DFT results

PBEsol + harmonic transition-state theory on rescaled r2SCAN geometries and vibrations gives iodine diffusing interstitially in tantalum carbide (TaC) (Fm-3m, #225) (at rest I takes a site of C and pushes that atom out, under 1 bar each of HI and H2, as if the solution stayed dilute and no compound formed) (remark: not checked against measurements; the small cell strains the interstitial, raising its energy; the small cell strains the saddle, raising its energy; a lower path may have been missed) a log₁₀ of the permeability Φ (atoms m⁻¹ s⁻¹) at 100 °C of -242.4, a log₁₀ of the permeability Φ (atoms m⁻¹ s⁻¹) at 400 °C of -126.9 and a log₁₀ of the permeability Φ (atoms m⁻¹ s⁻¹) at 800 °C of -73.2.

PBEsol on HSE06 geometries predicts that a S_O-Sr_Hf pair in m-hafnium oxide (charge +1, spin 1/2, on the O site with 3 Hf at a mean 2.08 Å, about C1 symmetry, nucleus: Hf with 7 O at 2.09 to 2.25 Å and 1 S at 2.57 Å, 2.57 Å from the atom with the most spin) (remark: this charge is never the stable one; the isotropic part lacks core polarization) has an isotropic hyperfine coupling constant of ¹⁷⁷Hf of -5.28 MHz and a ¹⁷⁷Hf dipolar HFC A_dip (A∥ = A_iso + 2A_dip) of 0.35 MHz.

rev-vdW-DF2 gives Al(N(CH3)2)3 adsorbed on Al/Ni-terminated NiAl(110) precovered with 2.4 acac per nm² (1.64 nm² cell, acac: acetylacetonate) a net atoms-in-molecules (AIM) charge of the adsorbate of -0.37 e, a work function change upon adsorption, ΔΦ of -0.13 eV and a largest harmonic frequency of the adsorbed species of 3079 1/cm.

PBEsol on HSE06 geometries gives Rh_Zn in wurtzite zinc oxide (P63mc, #186) (charge 0, spin 3/2, about C3v symmetry, nucleus: O with 4 Zn at 1.96 to 1.98 Å, 5.01 Å from the atom with the most spin, mean of 6 alike) a Fermi contact hyperfine coupling a_iso of ¹⁷O of -1.90 MHz, an axial component of the ¹⁷O hyperfine tensor, (A∥ − A_iso)/2 of -0.28 MHz and a net unpaired spin inside the atomic Voronoi polyhedron of 0.005 electrons.

HSE06 on r2SCAN geometries predicts that an In atom (bonded to 5 O at 2.10 to 2.15 Å) in amorphous ternary oxide containing indium and gallium in a mole ratio of 1 to 1 (defect-free, quenched sample 6) (remark: such values missed their lab check, which had only other elements; a learned potential made the glass) has a ¹¹⁵In quadrupole coupling C_Q (eQV_zz/h) of 205 MHz.

r2SCAN+rVV10 gives the reaction Hf* + 4 F* + 2 HNMe2(g) → Hf vacancy + HfF2(NMe2)2(g) + 2 HF(g) at a top Hf atom (originally bonded to 6 F; already out on the surface, 6.3 Å from its lattice site) on fluorinated monoclinic HfO2(-111), with 18.3 F per nm² (in a rebuilt form of the surface, 1.31 nm² cell) (remark: this method missed its lab check on which materials etch; the surface has many rebuilt forms, and lower ones may exist; the surface is metastable, as it has a lower form) an overall reaction energy per removed atom of 4.85 eV.

r2SCAN on HSE06 geometries predicts that Mn_B in boron nitride (BN) (F-43m, #216) (charge +1, spin 1/2, about D2d symmetry, nucleus: B with 4 N at 1.55 to 1.57 Å, 4.44 Å from the atom with the most spin, mean of 4 alike) (remark: in a test radical the isotropic part was over 25% off the all-electron value) has an isotropic ¹¹B hyperfine coupling constant of 0.42 MHz and a b(¹¹B) (A∥ = a + 2b) of 0.28 MHz.

r2SCAN+rVV10 gives the reaction Si-O + H2 → Si-H + H-O of one molecule with one Si-O bond in borosilicate glass with four B to 15 Si (modelled as Si30B8O72) (at one 1.63 Å bond picked as typical, with the attacked Si bonded to 4 O, and the leaving O to 2 Si at an angle of 124° to the bond, at the transition state) (remark: the glass is a bond-switching model) an imaginary frequency ω_i of the unstable mode in an otherwise rigid glass of 879 1/cm, a Si–O distance (attacked atom to leaving atom) of 1.83 Å, a r(Si_attacked–H_mol) for the molecule's attacking atom of 1.65 Å, an attacking hydrogen–transferred hydrogen separation of 1.25 Å and a separation between the departing oxygen and the hydrogen being transferred of 1.09 Å.

HSE06 ΔSCF on r2SCAN+rVV10 geometries predicts that an O atom (in a molecule with no bond to the surface; bonded to H and C; donating an H bond to O) of intact adsorbed acetic acid on OH-terminated α-quartz SiO2(0001) with 9.7 OH nm⁻² as geminal silanols (coverage 0.70 per nm²) (remark: not checked against measurements) has a ΔE_B(O 1s) referenced to gas-phase AcOH (O bonded to H and C) of -0.27 eV.

r2SCAN + T-matrix and Boltzmann transport gives Ga on Si's site in β-Si3N4 (P63/m) (neutral, 1 unpaired electron, 1e20 defects/cm³, 300 K, relaxation-time approximation) (remark: this method missed its lab check; leaves out scattering by the defect's spin or reorientation; may not be converged in the phonon mesh; this method makes the pure crystal's conductivity far too high; sensitive to a small gap between the defect's levels) a frequency below which phonons carry 50% of the heat of 2.7 THz and a phonon MFP Λ at κ_cum/κ_L = 50% of 480 nm.

r²SCAN predicts that interstitial B near the interface of HfO2/SiO2 on Si(001) (model 2) (0.0 Å into the amorphous SiO2 from interface 3, the second interface of SiO2 with HfO2, bonded to 2 O at charge +3, bonded to 2 Hf + 1 O at charge -1, Fermi level at the VBM of Si, against α-rhombohedral B) (remark: one site in one model; not checked against measurements) has a formation energy of the 0 charge state of 3.29 eV.

r²SCAN gives V_O defect in the interface region of a-SiO2 on a-InGaZnO4 (0.7 Å into the amorphous InGaZnO4 from interface 2) (remark: one site in one model; one charge is only metastable; includes a wider rearrangement of the stack; the same calculation in HSE06 missed its lab check) a (0/-2) charge transition level above the a-InGaZnO4 VBM of 3.25 eV and a (-1/-2) charge transition level above the a-InGaZnO4 VBM of 3.03 eV.

r²SCAN predicts that a Si_Ge-Si_Ge pair in diamond-cubic germanium (at the measured lattice, charge 0, D3d symmetry) has a Si-Si bond distance at the defect in a 64-site cell with one k-point of 2.372 Å and a net μ_spin of 0 μ_B.

transition-state theory on PBEsol with r2SCAN+rVV10's prefactor predicts that an individual manganese atom adsorbed on the (111) surface of copper under an equibiaxial compressive strain of 1.5% (remark: not checked against measurements; only a scale, as the barrier is under 3 kT) has an adatom hop rate per path along the easy diffusion direction at 25 °C of 5.8e+11 s⁻¹, an adatom hop rate per path along the easy diffusion direction at 100 °C of 7.1e+11 s⁻¹, an adatom hop rate per path along the easy diffusion direction at 250 °C of 9e+11 s⁻¹ and an adatom hop rate per path along the easy diffusion direction at 400 °C of 1e+12 s⁻¹.

GGA-PBEsol predicts that polar orthorhombic (Pca21) Hf0.5Zr0.5O2 with Ta on 12.5% of the cation sites and N on 6.25% of the anion sites (stress-free, one quasi-random Hf14Zr14Ta4O60N4 cell) (remark: not checked against measurements) has a computed VBM–CBM gap (counting any defect levels) of 3.09 eV.

HSE06 on r2SCAN geometries predicts that an In atom (with a share of the trapped electrons; neighbours O at 2.09, 2.12, 2.27 and 2.54 Å; nearest metal Zn at 2.54 Å; 5.04 Å from the defect) at interstitial H (charge -1; as a hydroxyl; nearest metals Zn at 2.3 Å, Zn at 2.4 Å, Zn at 2.5 Å, Zn at 2.6 Å and In at 2.8 Å) in amorphous 2:1:3 indium-gallium-zinc oxide (remark: such values missed their lab check, which had only other elements; a learned potential made the glass; metals trap two of the electrons, and in HSE06 such forms are almost never as stable as charge +1; includes a lasting rearrangement of the glass) has a ¹¹⁵In quadrupole coupling C_Q (eQV_zz/h) of -498 MHz and an electric field gradient asymmetry parameter of 0.24.

r²SCAN gives an O atom (bonded to 3 Ga at 1.81 to 2.00 Å) in amorphous form of Ga2O3 (defect-free, quenched sample 5) (remark: such values missed their lab check; a learned potential made the glass) a ¹⁷O quadrupole coupling constant (C_Q) of 5.27 MHz and an electric field gradient asymmetry parameter of 0.82.

r2SCAN+rVV10 predicts that Si substituting for Hf at the 180° domain wall on (010) in ferroelectric orthorhombic (Pca2_1) HfO2 (with the tetragonal pattern kept and the polar layers in register, at +1% biaxial strain across the polar axis, charge 0, defect at (0, 0, 0) of the non-polar parent's cell, one defect per 53 Å² of wall) (remark: not checked against measurements; the wall slides freely from some places; the wall is held partway through a step, so it depends on the defects' spacing) has a defect–domain-wall binding energy (positive = attractive) of 0.905 eV.

r²SCAN predicts that a V_C-H_i pair in 3C-silicon carbide (F-43m, #216) (3C polytype, charge +3, nearly C3v symmetry, atom: the defect's H, with 2 Si as neighbours) (remark: the H fills the vacancy) has an on-site force constant along the stiffest axis (all other atoms fixed) of 2.68 eV/Å², a middle eigenvalue of the on-site force-constant matrix with all other atoms held fixed of 1.68 eV/Å², a minimum principal value of the onsite force-constant tensor Φ_ii (all other atoms clamped) of 1.44 eV/Å² and a ΔZPE (H − D, harmonic approximation) of 38 meV.

r2SCAN molecular dynamics predicts that the N PKA in disilicon dinitride oxide (Si2N2O) (sinoite structure, axes c < b < a, bonded to 3 Si, 200-atom cell at 0 K, kicked about 3° off [001], 63° from pointing at a bonded neighbour, on a line that passes 0.2 Å from the N atom 4.8 Å ahead) (remark: this method missed its lab check in oxides; from the kinematics of one head-on collision with a free atom) has a minimum incident H ion energy to transfer the threshold displacement energy (any surviving defect) of 236 eV, a minimum incident He ion energy to transfer the threshold displacement energy (any surviving defect) of 85.3 eV, a minimum incident B ion energy to transfer the threshold displacement energy (any surviving defect) of 60.0 eV, a minimum incident F ion energy to transfer the threshold displacement energy (any surviving defect) of 60.4 eV, a minimum incident Ar ion energy to transfer the threshold displacement energy (any surviving defect) of 76.7 eV and a minimum incident As ion energy to transfer the threshold displacement energy (any surviving defect) of 111 eV.

RPBE on rescaled r2SCAN geometries gives a free-standing 1.75 nm thick (100) film of CoSi (P213) (32 atomic layers, both faces Co/Si-terminated and cut 0.87 Å above the next Co/Si layer, with 5.2 N atoms/nm² adsorbed in an ordered layer on the top face, 300 K, current along the less conductive in-plane <100> axis) (remark: not checked against measurements; functionals differ widely on its moments) a width-normalised Sharvin conductance G_Sh/W of 3.32 G₀/nm, a ballistic electrical conductance divided by cross-section area of 0.145 ×10¹⁵ S/m², a ballistic conductance per area normalized to the bulk value of 1.92, a CRTA conductivity divided by the bulk value at identical τ of 1.48, a relative contribution of the majority spin channel to the total ballistic conductance of 53 % and a G_bal/G_bal,clean along the same crystal direction of 0.802.

rev-vdW-DF2 predicts that an ordered monolayer of the sulfonic acid C6H6O3S (R-SO3H → RSO3* + H*, R = phenyl, H* on a surface anion) on adsorbate-free monoclinic ZrO2(-111) surface (4.51 molecules per nm², 2 per cell) (remark: this kind of calculation missed its lab check) has a monolayer thickness (top atom of the uncoated surface to top atom of the molecules, excluding H) of 6.1 Å.

RPBE on rescaled r2SCAN geometries gives a freestanding NW (wire axis ∥ [110], D = 2 nm) of molybdenum disilicide (MoSi2) (I4/mmm, #139) (106 atoms per repeat, as Mo36Si70) (remark: not checked against measurements) a per-atom excess energy E_exc vs. bulk (0 K, extra atoms vs. Mo metal) of 0.364 eV/atom and an E_excess/A_nominal at 0 K (surplus atoms vs. metallic Mo) of 2.14 J m⁻².

r2SCAN+rVV10 predicts that C2H4 adsorbed on bare Cu2O(111) (coverage 0.81 per nm², intact) has an E_def(surface) of 0.34 eV, a ΔE_def of the adsorbate of 0.16 eV, an interaction energy between the distorted adsorbate and distorted surface of -1.95 eV, a change in nonlocal dispersion energy on adsorption of -0.24 eV, a change in zero-point energy upon adsorption of 0.06 eV and a highest adsorbate harmonic frequency of 3203 1/cm.

HSE06+D3(BJ)//r2SCAN+rVV10 gives a single Fe adatom on Si(111), with one CH3 on each top Si atom (unreacted with the surface) (remark: the same calculation in r2SCAN+rVV10 missed its lab check; may include a change of the surface itself; an atom lies within the surface) an atomic binding energy to the surface, referenced to the atom in vacuum (positive if bound) of 2.11 eV.

PBEsol on r2SCAN geometries predicts that tantalum impurity atoms dissolved in trimolybdenum silicide (Mo3Si) (Pm-3n, #223) (rich limits set by the pure elements or spontaneous vacancies, ignoring other compounds) (remark: not checked against measurements) has a Mo-rich equilibrium activation enthalpy of interstitial diffusion, with its most stable site as the zero of energy of 9.42 eV and a Si-rich equilibrium activation enthalpy of interstitial diffusion, with its most stable site as the zero of energy of 9.92 eV.

harmonic transition-state theory on rev-vdW-DF2 predicts that the reaction SiHCl3* → SiCl3* + H* on Si-terminated MnP-type RhSi(011) (axes b < a < c) precovered with 20.2 Rh per nm² (1.58 nm² cell) (remark: this method missed its lab check on clean surfaces' barriers; an adsorbed state may be short-lived; it may split as it lands; the path may rise further; only an estimate, as no saddle converged; may be too fast, as any rise to the separated fragments isn't counted; further bonds break past the saddle) has a log10 of the rate constant of the forward reaction in s⁻¹ at 200 °C of 10.6, a log10 of the rate constant of the forward reaction in s⁻¹ at 300 °C of 10.9 and a log10 of the rate constant of the forward reaction in s⁻¹ at 400 °C of 11.2.

r2SCAN+rVV10 gives a Si atom (in C2H7NSi; bonded to H and N, and to O and Ir of the surface) of reacted SiH3(NMe2) (split into C2H7NSi (on Ir and O), H (on Ir) and OH (with O from the slab, with no bond to the surface)) on Ir(111), with a quarter layer of O in fcc hollows (2×2) (coverage 0.98 per nm²) (remark: other products may be lower) a silicon–hydrogen bond length of 1.48 Å, a silicon–nitrogen bond length of 1.84 Å, a Si(adsorbate)-O(surface) bond distance of 1.64 Å, a Si(adsorbate)-Ir(surface) bond distance of 2.32 Å and a vertical position with respect to the top non-H surface atom prior to adsorption of 1.1 Å.

optB86b-vdW on r2SCAN geometries gives Au migration by the vacancy mechanism in TaN (P-62m) (on Ta's site, paired with a vacancy of Ta) (remark: not checked against measurements; may not be converged with the cell's size) a solute–vacancy binding energy (positive = attractive) of 0.32 eV.

r²SCAN predicts that Ca_Ta in LiNbO3-type lithium tantalate has a net atomic charge of Ca from Bader analysis, defect charge state +1 of 1.59 e and a net atomic charge of Ca from Bader analysis, defect charge state -3 of 1.57 e.

HSE06 on r2SCAN geometries gives an In atom (with a share of the trapped electrons; neighbours O at 2.17, 2.18, 2.23 and 2.28 Å; nearest metal In at 2.90 Å; 1.86 Å from the defect) at an O vacancy holding one H (charge -1; as H on metal; the missing O was bonded to 2 In and 1 Zn; nearest metals In at 1.8 Å, In at 1.9 Å, Zn at 2.2 Å, Ga at 2.8 Å and Ga at 3.0 Å) in amorphous form of InGaZnO4 (remark: such values missed their lab check, which had only other elements; a learned potential made the glass; the structure isn't a minimum in HSE06; it may ionize in a larger cell; metals trap two of the electrons, and in HSE06 such forms are almost never as stable as charge +1) a ¹¹⁵In quadrupole coupling C_Q (eQV_zz/h) of 325 MHz and an electric field gradient asymmetry parameter of 0.49.

RPBE//rev-vdW-DF2 predicts that the reaction SiH3CH3* → SiH2CH3* + H* on Si-terminated NbSi2(10-12) precovered with 3.9 N(CH3)2 per nm² (1.53 nm² cell) (remark: the surface itself rearranges; the layer rearranges into a higher form than its reference, and a lower one may exist) has an E_a,rev (from separately adsorbed products) of 0.85 eV.